formula & space group & case & method & remark & result & experiment \\
\hline
RbVI6 & C2/m & - & TM & - & magnetic moment 0.09 μB per atom & - \\
Ni3In2Ge & P6/mmm & - & PET-MAD-S 1.6 (machine-learned potential) & - & lowest optical phonon at the zone centre (negative if imaginary) 65.85 cm⁻¹ & - \\
RbZn4P3 & R-3m & - & PET-OMat-S+D3(BJ) (machine-learned potential) & - & elastic constant C44 26.42 GPa; Poisson's ratio (Hill average) 0.264; longitudinal speed of sound in a polycrystal 4.617 km/s; transverse speed of sound in a polycrystal 2.615 km/s; elastic Debye temperature 318.1 K & - \\
TiPtCu2 & P4/mmm & at the lattice parameters of HfPtCu2 & DFT (r2SCAN) & - & mean distance to the nearest neighbour 2.714 Å; mean distance from the Ti site to its 12 nearest neighbours 2.773 Å & - \\
Ga2Al2PBi3 & R3m & - & DFT (LDA) & - & volume 27.8 Å³ per atom & - \\
Mg5SSe4 & Immm & - & PBEsol+D3(BJ) & doubtful: it includes the strain energy of another functional's geometry & formation energy -1.42 eV per atom & - \\
Ca2WO5 & C2/c & - & hybrid DFT (HSE06) & - & bulk modulus 96 GPa & - \\
Ba2RhNbO6 & Fm-3m & - & DFT (r2SCAN) & - & bulk modulus 176 GPa & - \\
RbK2YI6 & R-3 & - & PET-OMat-S (machine-learned potential) & - & bulk modulus 10 GPa & - \\
BaMgZnGa2 & F222 & - & OFR2 & - & density of states within about 0.4 eV of the Fermi level 0.493 states/eV per atom & - \\
TaB2 & Pmmn & - & hybrid DFT (HSE06) & - & formation energy -0.35 eV per atom & TaB2 (hexagonal, P6/mmm): formation enthalpy -52 kcal/mol, or -0.752 eV/atom \\
SnGe3Se4 & Cm & - & rVV10 & - & bulk modulus 18 GPa & - \\